Simulation summary

Compound & Symmetry & System & Method & Result \\
\hline
AuCl3 & P21/c & -1.5% uniaxial strain along [100] & evGW0@r2SCAN & calculated band gap 4.0 eV \\
ordered Hf3Al0.5Ga0.5N & Amm2 & - & PET-OMat-S (machine-learned potential) & volume 17 Å³ per atom \\